Calculated properties

crystal; symmetry; case; theory; remark; result
isolated neutral He–I diatomic system; -; lowest potential curve found, separated-atom asymptote set to zero; scalar-relativistic LDA; not checked against measurements; "potential energy of interaction with the atoms 2.4 Å apart 0.077 eV; potential energy of interaction with the atoms 2.6 Å apart 0.005 eV; potential energy of interaction with the atoms 2.8 Å apart -0.021 eV; potential energy of interaction with the atoms 3 Å apart -0.027 eV"
clean Cu(111) vs. amorphous SiO2 with 4.1 OH/nm²; -; "initial uptake of pentakis(dimethylamido)tantalum after the inhibitor acetylacetone (enol) (100 Pa; a full layer wherever it stays), precursor partial pressure 10 Pa"; transition-state theory on optB88-vdW//r2SCAN+rVV10 (no better than guessing on published processes); "r2SCAN+rVV10 missed its lab check on sticking probabilities; first steps on ideal surfaces, not a film's selectivity; one patch of a glass that a learned potential made; the slab has a lower form; this approach missed its lab check on selectivity; uptake on Cu(111) may be too high"; "log10 of the ratio of the uptake rate on Cu(111) to that on SiO2 at 150 °C 0.0; log10 of the ratio of the uptake rate on Cu(111) to that on SiO2 at 250 °C -0.1; log10 of the ratio of the uptake rate on Cu(111) to that on SiO2 at 350 °C -0.5"
clean Mo(110) vs. amorphous SiO2 with 4.1 OH/nm²; -; "initial uptake of MoOCl4 after the inhibitor butylphosphonic acid (100 Pa; a layer with a one-molecule gap in each cell wherever it stays), precursor partial pressure 10 Pa"; transition-state theory on rev-vdW-DF2//r2SCAN+rVV10 (no better than guessing on published processes); "this method missed its lab check on sticking probabilities; first steps on ideal surfaces, not a film's selectivity; one patch of a glass that a learned potential made; the slab has a lower form; this approach missed its lab check on selectivity; uptake on SiO2 is rough"; log10 of the ratio of the uptake rate on Mo(110) to that on SiO2 at 250 °C 8.3
dissociation of Al(CH3CH(CH2)CH3)3F* into Al(CH3CH(CH2)CH3)2F* and CH3CH(CH2)CH3* on Al/Ir-terminated IrAl(110); -; -; harmonic transition-state theory on optB88-vdW//rev-vdW-DF2; "the same calculation in rev-vdW-DF2 missed its lab check on barriers; a bond is so stretched that an adsorbate may be little more than its pieces; the barrier may be far too high, as the path may not begin at the reactant's lowest pose; the path may not begin at the reactant's pose"; "log10(k_1/s⁻¹), forward step, T = 200 °C 6.3; log10(k_1/s⁻¹), forward step, T = 300 °C 7.5; log10(k_1/s⁻¹), forward step, T = 400 °C 8.4; log10 of the backward rate constant in site⁻¹ s⁻¹ at 300 °C and unit coverages -0.7"
sinoite (Si2N2O); -; carbon-for-nitrogen substitution adjacent to an interstitial hydrogen atom, charge -1, spin 1/2, about C1 symmetry, nucleus: Si with 1 O at 1.63 Å, 2 N at 1.73 to 1.75 Å and 1 C at 1.77 Å, 2.65 Å from the atom with the most spin; r2SCAN on HSE06 geometries; "this charge is never the stable one; the isotropic part lacks core polarization"; "isotropic ²⁹Si hyperfine parameter A_iso 9.88 MHz; ²⁹Si anisotropic HFCC A_aniso (A∥ = A_iso + 2A_aniso) -2.61 MHz"
B-Nb2O5; -; interstitial lithium atom; HSE; "a lower state may be missing; a further charge may be stable; this method missed its lab check"; "most positive stable charge 1 e; lowest stable charge state 0.00 e"
S substituting for Ni at the Σ5 (310)[001] symmetric tilt grain boundary in fluorite NiSi2; -; substituting for Ni 0.2 Å from the boundary plane, one solute atom per 0.92 nm²; r²SCAN; not checked against measurements; bulk-to-segregation-site energy difference for the solute, substitutional in bulk NiSi2 as reference (negative = exothermic segregation) -2.43 eV
gas-phase reaction Sc(NMe2)3 + NH3 → Sc(NH2)(NMe2)2 + HNMe2; -; -; PBE0-D3(BJ); -; "transition-state imaginary wavenumber (magnitude) 1306 cm-1; N-H distance of the breaking bond at the TS 1.297 Å; Sc-N distance of the breaking bond at the TS 2.181 Å; N···H separation in the TS structure for the nascent bond 1.337 Å; Sc···N separation in the TS structure for the nascent bond 2.202 Å"
GeP3; #166; relaxed using the r2SCAN functional; LAK; -; "resistivity–mean free path product for transport along a, constant-λ approximation 27.5 ×10⁻¹⁶ Ω m²; product of bulk resistivity and electron mean free path for current along c, with constant mean free path 16.5 ×10⁻¹⁶ Ω m²; ρλ product (constant mean free path, from the direction-averaged conductivity) 22.5 ×10⁻¹⁶ Ω m²"
Ca4Ni4Ge3; Cmcm; r2SCAN structure, axes a < b < c; LAK; -; "resistivity–mean free path product for transport along a, constant-λ approximation 11.0 ×10⁻¹⁶ Ω m²; resistivity–mean free path product for transport along b, constant-λ approximation 178 ×10⁻¹⁶ Ω m²; product of bulk resistivity and electron mean free path for current along c, with constant mean free path 22.9 ×10⁻¹⁶ Ω m²; ρλ product (constant mean free path, from the direction-averaged conductivity) 21.4 ×10⁻¹⁶ Ω m²"
H interstitial near the interface of pseudomorphic Al0.25Ga0.75N with GaN(0001); -; 2.7 Å into GaN, measured from its Ga-face (0001) junction with Al0.25Ga0.75N (interface 1), N coordination 1 at defect charge +1, Ga coordination 3 at defect charge -1; HSE; one site in one model; "total spin moment in charge state 0 1 Bohr magnetons; Q(H) from IAO analysis, charge state 0 0.05 e; largest atomic Hirshfeld spin population, on H, charge state 0 0.36 Bohr magnetons"
aluminum nitride AlN; -; carbon-for-nitrogen substitution, charge +1, spin 1, about C1 symmetry, nucleus: N with 4 Al at 1.85 to 1.92 Å, 3.14 Å from the atom with the most spin, mean of 2 alike; PBEsol on HSE06 geometries; -; "¹⁴N isotropic hyperfine coupling constant 1.35 MHz; ¹⁴N anisotropic hyperfine constant b (A∥ = a + 2b) 1.61 MHz; ¹⁴N quadrupole coupling constant e²qQ/h 0.37 MHz; Voronoi spin population of the atom 0.060 electrons"
perovskite cell of 4 SrTiO3 units with co-substitution of 1 Ti by Mg and 2 Sr by La; -; most stable configuration found, fully relaxed, P1 symmetry, pseudocubic a ≤ b ≤ c; r2SCAN+rVV10; "not checked against measurements; the cell is polar, so this may be a frozen ferroelectric's response; omits the quantum motion that keeps real SrTiO3 non-polar; includes local shifts around the defects"; ionic polarization P_ion (nominal charges) 9.1 μC/cm²
hydroxylated monoclinic ZrO2(-111) with 4.5 bridging OH nm⁻²; -; reaction O-H* + HfCp(NMe2)3 → O-Hf(C5H5)(NMe2)2* + HNMe2 (HfCp(NMe2)3 = (cyclopentadienyl)tris(dimethylamido)hafnium), surface cell area 1.33 nm²; optB88-vdW//r2SCAN+rVV10; r2SCAN+rVV10 missed its lab check on barriers; transition-state energy relative to the separated reactants -1.20 eV
amorphous 4:2:3 indium-gallium-zinc oxide; -; "O atom (bonded to 1 In and 3 Zn; 3.94 Å from the defect) at interstitial H (charge +1; as a hydroxyl; nearest metals Zn at 2.3 Å, Zn at 2.4 Å, In at 2.7 Å, In at 2.8 Å and Ga at 2.9 Å)"; r²SCAN; "not checked against measurements; a learned potential made the glass; the structure isn't a minimum in HSE06; includes a lasting rearrangement of the glass; without the cell's charged background, about 0.2 eV higher per unit of positive charge; with the core hole its sign may differ"; "O 1s binding energy shift in the initial-state approximation, relative to the O mean in the pristine film 0.25 eV; initial-state contribution to the O 1s binding energy shift, referenced to the same atom with no defect present -0.09 eV"
reaction Zn(Me-amd)* → Zn* + Me-amd* on Cu(111); -; Me-amd: N,N'-dimethylacetamidinate; rev-vdW-DF2; the saddle has no imaginary mode on a rigid slab; "length of the breaking Zn-N bond in the transition state 2.56 Å; net atomic Bader charges summed over the adsorbate in the transition state -0.25 e; ZPE(TS) − ZPE(reactant state) -0.01 eV"